Formula & System & Functional & Remark & Surface energy σ (mean of both faces, relative to the crystal and free NH3 and H2O at 0 K) [J/m2] & Relative energy ΔE with the bulk m-phase (P21/c) and isolated NH3 and H2O at 0 K as reference states [meV per cation] & Energy per O-to-NH exchange on the clean film by reaction with NH3 and loss of H2O (products minus reactants) [eV] \\
\hline
slab model of the monoclinic Hf0.5Zr0.5O2 (010) surface (P21/c, free-standing, 6 cation layers) & ordering: alternating Hf/Zr planes, surface substitution: O → NH, 1 per face per cell, cell area: 27 Å² & r²SCAN on r²SCAN+rVV10 geometries & not checked against measurements & 2.2 & 598.2 & 1.161 \\